| crystal | case | theory | interatomic distance between bonded Mg and H atoms [angstrom] | shortest Mg–O bond [angstrom] | longest Mg–O bond [angstrom] |
|---|---|---|---|---|---|
| bare MgO(100) | surface Mg atom (bonded to H and 5 O; level with the adsorbate-free surface's top heavy atom) beside intact adsorbed SiH2(NEt2)2, coverage 0.57 per nm² | r2SCAN+rVV10 | 2.02 | 2.03 | 2.21 |